Simulation summary

BaSeCl in C2/m, monoclinic, using the BaSCl cell parameters by hybrid DFT (HSE06) → theoretical min. direct gap 2.839 eV, harmonic average of the effective mass of holes over crystal directions 2.830 m_e
carbon ditelluride in P4₂/mnm, tetragonal, at a pressure of 3 GPa by r2SCAN+rVV10 → theoretical min. direct gap 0.546 eV
Ca₂Se₃ in P1̄, triclinic by r2SCANh → theoretical min. direct gap 1.758 eV
Ge₅Si₃ in P4̄m2, tetragonal by WC → theoretical min. direct gap 0.472 eV